First-principles data

* conversion of adsorbed AlI₃ and adsorbed CuCl into adsorbed AlClI₃ and adsorbed Cu on Al-terminated θ-CuAl₂(001): harmonic transition-state theory on optB88-vdW//rev-vdW-DF2 (remark: the same calculation in rev-vdW-DF2 missed its lab check on barriers; further bonds break past the saddle) log10 of the forward rate coefficient in s⁻¹ per surface site at 200 °C, for unit coverages of the reactants 10.6, log10 of the forward rate coefficient in s⁻¹ per surface site at 300 °C, for unit coverages of the reactants 11.0, log10 of the forward rate coefficient in s⁻¹ per surface site at 400 °C, for unit coverages of the reactants 11.3
* cyclo[CCCHCHCHCH](ads) → CCHCHCHCHC(ads) on Rh(111): harmonic transition-state theory on rev-vdW-DF2 (remark: this method missed its lab check on barriers; the barrier may be too low, as DFT didn't follow the whole path) lg(k_fwd/s⁻¹) at 200 °C 5.6, lg(k_fwd/s⁻¹) at 300 °C 6.9, lg(k_fwd/s⁻¹) at 400 °C 7.9, log10 k_r (s⁻¹) for the reverse reaction at 300 °C 2.7
* the reaction Mo(CH3)Cl3* → MoCl3* + CH3* on Mo(111): harmonic transition-state theory on RPBE//rev-vdW-DF2 (remark: only an estimate, as no saddle converged; further bonds break past the saddle) lg(k_fwd/s⁻¹) at 200 °C 13.0, lg(k_fwd/s⁻¹) at 300 °C 13.1, lg(k_fwd/s⁻¹) at 400 °C 13.1, base-10 logarithm of the per-site reverse rate constant in s⁻¹ at 300 °C and unit coverages 4.3
* hydrogenation of the surface acac ligand to Hacac* by H₂O*, leaving OH*, on Ru(10-11), Hacac: acetylacetone (enol), acac: acetylacetonate: harmonic transition-state theory on r²SCAN+rVV10//rev-vdW-DF2 (remark: the same calculation in rev-vdW-DF2 missed its lab check on barriers; the saddle is mainly another motion than the bond's breaking) log10 of the forward rate coefficient in s⁻¹ per surface site at 200 °C, for unit coverages of the reactants 5.2, log10 of the forward rate coefficient in s⁻¹ per surface site at 300 °C, for unit coverages of the reactants 6.4, log10 of the forward rate coefficient in s⁻¹ per surface site at 400 °C, for unit coverages of the reactants 7.2, base-10 logarithm of the per-site reverse rate constant in s⁻¹ at 300 °C and unit coverages 8.0
* reaction Ru(chd)(CO)2* → Ru(chd)(CO)* + CO* on Ru/Si-terminated CsCl-type RuSi(110), chd: 1,3-cyclohexadiene: harmonic transition-state theory on RPBE//rev-vdW-DF2 lg(k_fwd/s⁻¹) at 200 °C 11.0, lg(k_fwd/s⁻¹) at 300 °C 11.2, lg(k_fwd/s⁻¹) at 400 °C 11.4, base-10 logarithm of the per-site reverse rate constant in s⁻¹ at 300 °C and unit coverages 4.8
* dissociation of adsorbed CH₂CCHCC into adsorbed CHCCHCC and H on the Al/Ni-terminated NiAl(110) surface: harmonic transition-state theory on r²SCAN+rVV10//rev-vdW-DF2 (remark: the same calculation in rev-vdW-DF2 missed its lab check on barriers) lg(k_fwd/s⁻¹) at 200 °C 3.1, lg(k_fwd/s⁻¹) at 300 °C 4.9, lg(k_fwd/s⁻¹) at 400 °C 6.2, base-10 logarithm of the per-site reverse rate constant in s⁻¹ at 300 °C and unit coverages 8.5
* loss of one H atom from adsorbed AlH(CH₃)₂Cl to the surface, forming Al(CH₃)₂Cl* and H*, on Al-terminated Al₃Ta(110): harmonic transition-state theory on r²SCAN+rVV10//rev-vdW-DF2 (remark: the same calculation in rev-vdW-DF2 missed its lab check on barriers) lg(k_fwd/s⁻¹) at 200 °C 5.1, lg(k_fwd/s⁻¹) at 300 °C 6.3, lg(k_fwd/s⁻¹) at 400 °C 7.1, base-10 logarithm of the per-site reverse rate constant in s⁻¹ at 300 °C and unit coverages 6.3
* decomposition of surface-bound CH₃CH₂NHCH₃ to surface-bound CH₃NHCH₂CH₂ and hydrogen adatom on Ni(111): harmonic transition-state theory on rev-vdW-DF2 (remark: this method missed its lab check on barriers) lg(k_fwd/s⁻¹) at 200 °C 6.5, lg(k_fwd/s⁻¹) at 300 °C 7.6, lg(k_fwd/s⁻¹) at 400 °C 8.4, base-10 logarithm of the per-site reverse rate constant in s⁻¹ at 300 °C and unit coverages 7.8, log10 of the reactive sticking probability at 300 °C -0.2
* dissociation of CH₃C* into CH₂C* and H* on N-terminated ε-TaN(10-11): harmonic transition-state theory on optB88-vdW//rev-vdW-DF2 (remark: the same calculation in rev-vdW-DF2 missed its lab check on barriers; the barrier may be too low, as DFT didn't follow the whole path; the saddle is mainly another motion than the bond's breaking) lg(k_fwd/s⁻¹) at 200 °C 5.4, lg(k_fwd/s⁻¹) at 300 °C 6.6, lg(k_fwd/s⁻¹) at 400 °C 7.5, base-10 logarithm of the per-site reverse rate constant in s⁻¹ at 300 °C and unit coverages 3.0
* reaction Mo(N(CH3)2)4(NH)* → Mo(HN(CH3)2)(N(CH3)2)3N* on Mo/N-terminated β-Mo2N(001): harmonic transition-state theory on optB88-vdW//rev-vdW-DF2 (remark: the same calculation in rev-vdW-DF2 missed its lab check on barriers) lg(k_fwd/s⁻¹) at 200 °C -2.4, lg(k_fwd/s⁻¹) at 300 °C 0.3, lg(k_fwd/s⁻¹) at 400 °C 2.1, log10 k_r (s⁻¹) for the reverse reaction at 300 °C 5.3
* the reaction MoI2* + H* → MoI* + HI* on Si-terminated hexagonal MoSi2(10-11): harmonic transition-state theory on RPBE//rev-vdW-DF2 (remark: the saddle is only one stage's, and another may be higher; DFT didn't follow the whole path) log10 of the forward rate coefficient in s⁻¹ per surface site at 200 °C, for unit coverages of the reactants -2.2, log10 of the forward rate coefficient in s⁻¹ per surface site at 300 °C, for unit coverages of the reactants 0.4, log10 of the forward rate coefficient in s⁻¹ per surface site at 400 °C, for unit coverages of the reactants 2.3, base-10 logarithm of the per-site reverse rate constant in s⁻¹ at 300 °C and unit coverages 9.9
* reaction SiOC(CH3)(CHC(CH3)(O))* → acac* + Si* on Si-terminated PtSi(011) (axes b < a < c), acac: acetylacetonate: harmonic transition-state theory on rev-vdW-DF2 (remark: this method missed its lab check on barriers; the barrier may be too low, as DFT didn't follow the whole path; a much lower path may exist) lg(k_fwd/s⁻¹) at 200 °C -0.1, lg(k_fwd/s⁻¹) at 300 °C 2.4, lg(k_fwd/s⁻¹) at 400 °C 4.1, base-10 logarithm of the per-site reverse rate constant in s⁻¹ at 300 °C and unit coverages 4.2
* reaction cyclo[C(CF3)CHC(CF3)OSiHO]* → SiHOC(CF3)(CHC(CF3)(O))* on Ir(211): harmonic transition-state theory on RPBE//rev-vdW-DF2 lg(k_fwd/s⁻¹) at 200 °C 5.0, lg(k_fwd/s⁻¹) at 300 °C 6.4, lg(k_fwd/s⁻¹) at 400 °C 7.4, log10 k_r (s⁻¹) for the reverse reaction at 300 °C 11.3
* reaction chain-C6* → CCCCC* + C* on Al/Co-terminated CoAl(110), chain-C6: a chain of bare carbon atoms: harmonic transition-state theory on RPBE//rev-vdW-DF2 lg(k_fwd/s⁻¹) at 200 °C -6.3, lg(k_fwd/s⁻¹) at 300 °C -3.1, lg(k_fwd/s⁻¹) at 400 °C -0.8, base-10 logarithm of the per-site reverse rate constant in s⁻¹ at 300 °C and unit coverages 1.5
* the reaction SiBr4* → SiBr3* + Br* on Si-terminated HfSi(210) (axes b < c < a): harmonic transition-state theory on optB88-vdW//rev-vdW-DF2 (remark: the same calculation in rev-vdW-DF2 missed its lab check on barriers) lg(k_fwd/s⁻¹) at 200 °C 11.7, lg(k_fwd/s⁻¹) at 300 °C 11.9, lg(k_fwd/s⁻¹) at 400 °C 12.0, base-10 logarithm of the per-site reverse rate constant in s⁻¹ at 300 °C and unit coverages -10.3, log10 of the reactive sticking probability at 300 °C 0.0
* the reaction SiI2N(C(CH3)(NCH3))(CH3)* → Me-amd* + SiI2* on Ni/Si-terminated NiSi(111), Me-amd: N,N'-dimethylacetamidinate: harmonic transition-state theory on r²SCAN+rVV10//rev-vdW-DF2 (remark: the same calculation in rev-vdW-DF2 missed its lab check on barriers; only an estimate, as no saddle converged) lg(k_fwd/s⁻¹) at 200 °C 6.8, lg(k_fwd/s⁻¹) at 300 °C 7.8, lg(k_fwd/s⁻¹) at 400 °C 8.5
* reaction cyclo[CH(SiCl₂)CHCHCHCH]* → (Cp)* + SiCl₂* on Si-terminated Mo₃Si(110): harmonic transition-state theory on optB88-vdW//rev-vdW-DF2 (remark: the same calculation in rev-vdW-DF2 missed its lab check on barriers; the barrier may be far too high, as the path may not begin at the reactant's lowest pose) lg(k_fwd/s⁻¹) at 200 °C 4.0, lg(k_fwd/s⁻¹) at 300 °C 5.8, lg(k_fwd/s⁻¹) at 400 °C 7.1, base-10 logarithm of the per-site reverse rate constant in s⁻¹ at 300 °C and unit coverages 8.0
* reaction SiN(CH3)2* → N(CH3)2* + Si* on Si-terminated IrSi(011) (axes b < a < c): harmonic transition-state theory on rev-vdW-DF2 (remark: this method missed its lab check on barriers) lg(k_fwd/s⁻¹) at 200 °C 11.1, lg(k_fwd/s⁻¹) at 300 °C 11.5, lg(k_fwd/s⁻¹) at 400 °C 11.8, base-10 logarithm of the per-site reverse rate constant in s⁻¹ at 300 °C and unit coverages 10.9
* dissociation of adsorbed CH₂CHCHC into adsorbed CHCHCHC and H on the N/Ti-terminated TiN(100) surface: harmonic transition-state theory on r²SCAN+rVV10//rev-vdW-DF2 (remark: the same calculation in rev-vdW-DF2 missed its lab check on barriers) lg(k_fwd/s⁻¹) at 200 °C 0.1, lg(k_fwd/s⁻¹) at 300 °C 2.3, lg(k_fwd/s⁻¹) at 400 °C 3.8, base-10 logarithm of the per-site reverse rate constant in s⁻¹ at 300 °C and unit coverages 8.6
* decomposition HCHO* → CH₂* + O* over Al-terminated γ-TiAl(110): harmonic transition-state theory on optB88-vdW//rev-vdW-DF2 (remark: the same calculation in rev-vdW-DF2 missed its lab check on barriers; a structure isn't fully relaxed) lg(k_fwd/s⁻¹) at 200 °C 7.9, lg(k_fwd/s⁻¹) at 300 °C 8.9, lg(k_fwd/s⁻¹) at 400 °C 9.7, base-10 logarithm of the per-site reverse rate constant in s⁻¹ at 300 °C and unit coverages -7.4, log10 of the reactive sticking probability at 300 °C 0.0
* dissociation of Si₃H₈* into SiH₃SiH₂SiH₂* and H* on the Si-terminated CoSi₂(111) surface precovered with 16.1 Si atoms/nm², 1.12 nm² cell: harmonic transition-state theory on r²SCAN+rVV10//rev-vdW-DF2 (remark: the same calculation in rev-vdW-DF2 missed its lab check on clean surfaces' barriers) lg(k_fwd/s⁻¹) at 200 °C 7.8, lg(k_fwd/s⁻¹) at 300 °C 8.6, lg(k_fwd/s⁻¹) at 400 °C 9.1, base-10 logarithm of the per-site reverse rate constant in s⁻¹ at 300 °C and unit coverages -0.8, log10 of the reactive sticking probability at 300 °C -4.0
* decomposition of adsorbed cyclo[CH₂CH₂CH₂CHCHCH] to adsorbed 1,3-cyclohexadiene and adsorbed H on Co(0001), chd: 1,3-cyclohexadiene: harmonic transition-state theory on RPBE//rev-vdW-DF2 lg(k_fwd/s⁻¹) at 200 °C 7.0, lg(k_fwd/s⁻¹) at 300 °C 8.1, lg(k_fwd/s⁻¹) at 400 °C 8.8, base-10 logarithm of the per-site reverse rate constant in s⁻¹ at 300 °C and unit coverages 8.1
* reaction SiH₂F(a) → SiHF(a) + H(a) on δ-Ni₂Si(100), Ni termination, b < a < c axis convention: harmonic transition-state theory on r²SCAN+rVV10//rev-vdW-DF2 (remark: the same calculation in rev-vdW-DF2 missed its lab check on barriers) lg(k_fwd/s⁻¹) at 200 °C 9.6, lg(k_fwd/s⁻¹) at 300 °C 10.4, lg(k_fwd/s⁻¹) at 400 °C 11.0, base-10 logarithm of the per-site reverse rate constant in s⁻¹ at 300 °C and unit coverages 13.1
* loss of one Cl atom from adsorbed SiCl₃F to the surface, forming SiCl₂F* and Cl*, on Si-terminated NiSi₂(111): harmonic transition-state theory on optB88-vdW//rev-vdW-DF2 (remark: the same calculation in rev-vdW-DF2 missed its lab check on barriers) lg(k_fwd/s⁻¹) at 200 °C 4.5, lg(k_fwd/s⁻¹) at 300 °C 5.8, lg(k_fwd/s⁻¹) at 400 °C 6.7, base-10 logarithm of the per-site reverse rate constant in s⁻¹ at 300 °C and unit coverages -2.3, log10 of the reactive sticking probability at 300 °C -6.3